BT2 [Pnma] by HSE06, on the structure from r²SCAN => high-frequency dielectric constant (HSE06) 4.04
Ho2NiMnO6 [P21/c] by r²SCAN+U (remark: 4f moments left out) => highest magnetic moment on any atom 2.70 Bohr magnetons, spontaneous magnetization 0.54 T, energetic preference for ferromagnetism over the lowest-lying alternative ordering 11 meV per magnetic atom